Computed values

AlMe3 adsorbed on α-cristobalite SiO2(101) with 4.9 F per nm², coverage 0.61 per nm², intact
functional: CCSD(T)-corrected RPA+rSE//r²SCAN+rVV10
remark: not checked against measurements; counts from the monomer, though the vapour can be largely dimers
adsorption energy (negative if bound): -0.43 eV